[r²SCAN+U] NiFe2SiO6 (#2): ferromagnetic stabilization energy relative to the lowest competing magnetic order = -136 meV per magnetic atom
[r²SCAN+U] Fe2MoO6 (#41): ferromagnetic stabilization energy relative to the lowest competing magnetic order = -204.8 meV per magnetic atom